Task: estimate the HSE06 (relaxed in HSE06) + transition-state theory with r2SCAN prefactors result for interstitial H in amorphous InGaZnO4 of low density (5.24 g/cm³) (mean over sites) (remark: a learned potential made the glass; not checked against measurements; in r2SCAN it would probably ionise first at some sites).
Answer: common logarithm of the jump frequency in s⁻¹ for the lowest-barrier H migration step among metal cations, charge state -1, at 100 °C 3.5, common logarithm of the jump frequency in s⁻¹ for the lowest-barrier H migration step among metal cations, charge state -1, at 250 °C 6.2 and common logarithm of the jump frequency in s⁻¹ for the lowest-barrier H migration step among metal cations, charge state -1, at 400 °C 7.7